Computed values

| crystal | symmetry | system | functional | electronic density of states near the Fermi level (within about 0.4 eV) [states/eV per atom] |
|---|---|---|---|---|
| SrIrRh2Ga4 | R-3m | neutral Ir vacancy, 32-atom cell | HSE | 0.284 |
| Zr$_2$HfSrN$_4$ | R3m, #160 | - | r2SCAN+SOC | 0.231 |
| La$_6$GeAs$_3$S$_2$ | P$\bar{1}$, #2 | neutral interstitial S (S$_{i}$), 36-atom supercell | r²SCAN | 0.266 |
| ordered ZnGa$_{1.5}$Al$_{1.25}$In$_{0.25}$ | C2/m, #12 | - | HSE | 0.312 |